DFT results

[PET-MAD] Zr4Co2In5 (space group #10), (10-1) surface: ΔE_ads of undissociated N2 (relaxed and computed with an ML potential) = -0.36 eV